First-principles data

With rev-vdW-DF2//r2SCAN+rVV10, we obtain for the etch step CH3Cl(g) → CH3 (on 1 Ir) + Cl (on 3 Ir) (CH3Cl breaking its C-Cl bond) on clean Ir(111) surface (simulation cell with a 1.02 nm² cross-section parallel to the surface) (remark: not checked against measurements; a lower path may exist) an energy barrier from the adsorbed state of 1.21 eV, an E_TS relative to the separated reactants of 0.69 eV, a reverse activation barrier, E_a,rev of 2.03 eV and an overall activation barrier (maximum energy increase from any state to a subsequent one) of 1.21 eV.